VIrSi in F-43m by r2SCAN (remark: doubtful) => directionally averaged hole effective mass (harmonic mean) 0.854 mₑ
monoclinic tantalum niobium carbide Ta3Nb2C5 in Cm, no. 8, +1.5% strain applied along the [001] axis by r2SCAN => density of states N(E) averaged over approximately EF ± 0.2 eV 0.773 states/eV per atom
tetragonal potassium aluminum fluoride KAlF4 in I-4m2, no. 119 by HSE03 => calculated Eg 8.33 eV
monoclinic Bi2SbGaTe6 in Cm, no. 8, +0.75% biaxial strain parallel to (100) by rev-vdW-DF2 => distance from Sb to its farthest first-shell neighbor 3.276 Å, lattice strain perpendicular to the (100) planes -0.933 %
orthorhombic SbSI in Pnma, no. 62, +1.5% strain applied along the [001] axis by PBE+D3(BJ) => energy relative to the unstrained structure 0.450 meV per atom, uniaxial stress (+ tensile, − compressive) 0.353 GPa
rhombohedral HfNbCN in R3m, no. 160 by vdW-DF-cx (remark: doubtful: it includes the strain energy of another functional's geometry) => formation energy per atom -1.39 eV atom⁻¹
In4SeS3 in Pm by PBE+D3(BJ) => lowest ω_opt(Γ) (< 0 if imaginary) 40.07 cm-1
tetragonal Si4C3Ge in P-4m2, no. 115 by PET-OMat-S (machine-learned potential) => Hill-averaged shear modulus GH 80.88 GPa, Hill-averaged Young's modulus 206.1 GPa, elastic stiffness c11 257.7 GPa, elastic stiffness c12 61.14 GPa, elastic stiffness c13 121.1 GPa, elastic stiffness c33 258.4 GPa